Calculated properties

formula & symmetry & system & theory & remark & result & lab value \\
\hline
MgNi$_{2}$Al intermetallic & #194 & - & MACE-MPA-0 (machine-learned potential) & - & lowest optical-branch frequency at the BZ center (negative for an imaginary mode) 98.67 cm⁻¹ & - \\
Fe$_{4}$Sn$_{3}$ intermetallic & #139 & - & DFT-PBEsol & - & electronic DOS in a window of about ±0.2 eV centered on the Fermi energy 0.817 states/eV per atom; spin polarisation of the electronic states near the Fermi level -33.91 %; largest on-site spin moment 2.415 Bohr magnetons & - \\
strontium magnesium oxide (SrMg$_{7}$O$_{8}$) & #156 & - & DFT-PBEsol & - & ε$_{s}$ 6.6 & - \\
Ga4PSb3 & Cm & -2.4% biaxial strain in the (001) plane & DFT-PBEsol & without LO-TO splitting & maximum zone-center phonon frequency (no LO-TO splitting) 331 cm⁻¹ & - \\
K$_{4}$InI$_{3}$Br$_{2}$ & #12 & - & WC & doubtful: it includes the strain energy of another functional's geometry & ΔE$_{f}$ -1.47 eV atom⁻¹ & - \\
ordered Cd$_{0.25}$Zn$_{0.75}$O & #160 & - & DFT-HSE06 & - & ΔE$_{f}$ -1.37 eV atom⁻¹ & - \\
ordered In$_{0.5}$Ga$_{0.5}$SbO$_{4}$ & #2 & - & SCAN & - & theoretical bandgap 1.58 eV & - \\
Pb5Si3 & Amm2 & - & r2SCAN+SOC & - & cell volume per atom 32.2 Å^3/atom & - \\
zirconium selenide (ZrSe$_{3}$) & #11 & -2% [010] uniaxial strain & HSE06+D3(BJ) & - & theoretical lowest direct band-gap energy E$_{dir}$ 0.859 eV; total energy per atom referenced to zero strain 3.979 meV/atom; uniaxial stress (tension positive) -2.801 GPa & - \\
beta-GaSe & P63/mmc & - & HSE06+D3 & - & a-axis length 3.758 Å; c-axis lattice parameter 16.38 Å; ρ 4.932 g/cm3; mean nearest-neighbour distance 2.453 Å; d$_{min}$(Ga–first shell) 2.448 Å; maximum distance from Ga to its first-shell neighbors 2.457 Å & a = 3.75 Å (β), density 5.03 g/cm³ (hexagonal) \\
magnesium niobium oxide (Mg$_{3}$Nb$_{2}$O$_{8}$) & #12 & -1.5% [001] uniaxial strain & DFT-PBEsol & - & cell volume per atom 11.7 Å^3/atom & - \\
SiGe$_{4}$C & #156 & under 6 GPa pressure & PET-OMat-S (machine-learned potential) & - & lowest optical-branch frequency at the BZ center (negative for an imaginary mode) 56.31 cm⁻¹ & - \\
titanium nickel carbide (TiNiC) & #189 & - & DFT-r2SCAN & - & ΔE$_{f}$ -0.46 eV atom⁻¹ & - \\
NiZn$_{8}$ intermetallic & #139 & - & DFT-r2SCAN & without LO-TO splitting & maximum zone-center phonon frequency (no LO-TO splitting) 193 cm⁻¹ & - \\
W3Ta2C5 & P-6m2 & - & DFT-PBEsol & - & lowest optical-branch frequency at the BZ center (negative for an imaginary mode) 80.68 cm⁻¹; phonon resistivity ρ$_{ph}$ perpendicular to c at room temperature 19.66 μΩ-cm; c-axis ρ$_{e}$-ph at room temperature 103.4 μΩ-cm; EPC constant λ 0.455; electron mean free path at room temperature 4.842 nm & - \\
titanium nitride (Ti$_{2}$N) & #162 & - & DFT-PBEsol & - & electronic DOS in a window of about ±0.2 eV centered on the Fermi energy 0.832 states/eV per atom; modulus of rigidity (Hill average) 105.7 GPa; isotropic Young's modulus in the Voigt–Reuss–Hill (VRH) scheme 272.4 GPa; C$_{11}$ 379.5 GPa; C$_{12}$ 136.9 GPa; C$_{13}$ 132.1 GPa & - \\
LaAuAl & C2/m & - & DFT-PBEsol & - & intrinsic resistivity at 300 K 42.4 μΩ-cm & - \\
ordered K$_{2}$Se$_{0.5}$S$_{2.5}$ & #8 & - & DFT-r2SCAN & - & ΔE$_{f}$ -0.98 eV atom⁻¹ & - \\
yttrium scandium gallium nitride (YSc$_{4}$GaN$_{6}$) & #164 & - & DFT-r2SCAN & - & C$_{13}$ 94.77 GPa; C$_{33}$ 427.8 GPa; C$_{44}$ 117.7 GPa; isotropic Poisson ratio (VRH) 0.245; longitudinal sound speed in the polycrystalline material 8.602 km/s; S-wave velocity of the polycrystalline material 4.999 km/s & - \\
Ta3NbW2Cu2 & Pmm2 & - & vdW-DF-cx & doubtful: it includes the strain energy of another functional's geometry & ΔE$_{f}$ 0.05 eV atom⁻¹ & - \\
CdBiSbTe & #160 & - & DFT-r2SCAN & - & directional harmonic mean hole mass ⟨1/m$_{h}$*⟩⁻¹ 0.207 m0 & - \\
CdIn$_{2}$SiO$_{6}$ & #146 & - & DFT-HSE06 & - & theoretical bandgap 3.07 eV & - \\
HfLu$_{2}$Au intermetallic & #123 & - & r2SCAN+SOC & - & ΔE$_{f}$ -0.40 eV atom⁻¹ & - \\
ordered YSc$_{0.5}$In$_{0.5}$N$_{2}$ & #65 & -3% [010] uniaxial strain & RS-DDH & - & theoretical bandgap 1.50 eV & - \\